Computed values

At the HSE06 on r2SCAN geometries level, a Ga atom (bonded to 4 O at 1.82 to 1.87 Å) (the higher in coupling of 2 such) in InGaZnO4 in a low-density amorphous state at 4.75 g/cm³ (quenched sample no. 3, free of defects) (remark: such values missed their lab check; a learned potential made the glass) shows a ⁷¹Ga QCC (C_Q) of 9.8 MHz.
At the DFT (PBEsol) level, polar orthorhombic (Pca21) HfO2 ((001) film, -2% epitaxial strain) (remark: not checked against measurements) shows a mean strain-clamped static permittivity, electronic plus ionic of 20.7, a κ along the surface normal of the film (static, fixed strain) of 21.3, a mean optical dielectric constant of 5.15, an εaa(0) at fixed strain, a being the long axis of 18.5, a static relative permittivity εr along the b axis at constant strain of 22.4 and a static k value along the polar c axis at fixed strain of 21.3.
According to DFT (r2SCAN), O-deficient site (V_O) with 2 F added, close to the a-HfO2/a-InGa3Zn2O8 interface (1.0 angstroms inside the HfO2 (amorphous) from interface 1) (remark: one site in one model; a metastable level in HSE06; the glass itself may hold the carrier; the same calculation in HSE06 missed its lab check) has a defect level (+2/+1) above EV of a-InGa3Zn2O8 of 0.61 eV.
At the ωB97M-V//ωB97X-D3(BJ) level, the dissociative attachment process e + ZnBrI → I + ZnBr⁻ in the gas phase (remark: not checked against measurements) shows a thermodynamic threshold (T = 0 K) of 0.93 eV.
At the rev-vdW-DF2//r2SCAN+rVV10 level, the reaction [C4H7O]* + Ru(tmm)(CO)3 → [C4H7O]Ru(tmm)(CO)2* + CO (Ru(tmm)(CO)3 = tricarbonyl(trimethylenemethane)ruthenium) at a full inhibitor layer of butanal (bound by butanal → C4H7O* + ½ H2; 4.0 per nm²), less one molecule per cell, on bare W(110) surface (simulation cell cross-section 1.48 nm²) (remark: not checked against measurements) shows a reaction energy to the adsorbed products, relative to the separated reactants of -0.41 eV and a ΔEr for non-interacting reactants going to non-interacting products of 0.88 eV.
At the r2SCAN + Boltzmann transport with a constant mean free path level, Y5Ir3 in P63/mcm (after r2SCAN structural relaxation) (remark: not checked against measurements; the structure isn't fully relaxed) shows a transverse orbital magnetoresistance Δρ/ρ at Bλ = 100 T nm (averaged over three axes) of 3.2 %, a transverse orbital magnetoresistance Δρ/ρ at Bλ = 1000 T nm (averaged over three axes) of 84 %, a longitudinal orbital MR (three-axis average, field × mean free path = 100 T nm) of 1.4 % and a longitudinal orbital MR (three-axis average, field × mean free path = 1000 T nm) of 21 %.
According to rev-vdW-DF2//r2SCAN+rVV10, a bare Rh(100) surface (1.15 nm^2 surface supercell) has a work function of 5.38 eV.
At the scalar-relativistic LDA level, a neutral In atom interacting with a neutral Pb atom in vacuum (state: lowest found, energy reference: free atoms) (remark: not checked against measurements) shows a pair potential V(r) at r = 0.9 Å of 538.0 eV, a pair potential V(r) at r = 1 Å of 342.6 eV and a pair potential V(r) at r = 1.1 Å of 220.3 eV.
According to HSE06 on r2SCAN+rVV10 geometries, sphalerite-structure GaN:Lu (8.33 at.% of cations) (σ = 0, single SQS configuration, Ga44Lu4N48) (remark: this method missed its lab check) has a calculated energy gap (counting any defect levels) of 3.12 eV.
At the RPBE level, interstitial H at the metastable form of the coincidence interface of Si-terminated NiSi2(111) with O-terminated α-quartz SiO2(0001) (one solute per 0.88 nm² of interface, lattice-matched at 7:4 surface cells with a 19.1° twist, mismatch strain of 2.4% and 2.4% taken up by SiO2) (remark: the same calculation in r2SCAN missed its lab check; an idealized interface, with no sites tried inside the SiO2; the partner has distorted; the clean interface may be only metastable; the fracture surfaces are metastable; the conductor would break within itself first; the bare oxygen-rich face may have a lower form) shows a Rice-Wang ΔW_sep per solute, solute retained on the cleaved NiSi2 surface (< 0 embrittling) of -0.34 eV.
According to LAK on r2SCAN geometries, an In atom (with a share of the trapped electrons; neighbours O at 2.07, 2.14 and 2.15 Å; nearest metal In at 2.87 Å; 1.81 Å from the defect) at an O vacancy (charge 0; the missing O was bonded to 4 In; nearest metals In at 1.8 Å, In at 2.2 Å, In at 2.3 Å, In at 2.4 Å and Ga at 3.6 Å) in amorphous indium-gallium oxide (3:1 In:Ga) (remark: such values missed their lab check, which had only other elements; a learned potential made the glass) has a ¹¹⁵In quadrupolar coupling constant C_Q of 247 MHz and a ηQ of 0.20.
At the PBEsol on rescaled r2SCAN geometries level, cleavage along the (01-12) plane of silicon carbide in P63mc (4H stacking, atoms of the cut plane partitioned between the two halves, both ending in carbon) (remark: not checked against measurements; may depend on the slab's thickness) shows a relaxed work of separation W_sep in the 1×1 surface cell (both surfaces combined) of 6.71 J m-2.